DFT results

Within GGA-PBEsol, a (010)-oriented surface of UTi (Pmma) is found to have a work function φ of 3.50 eV.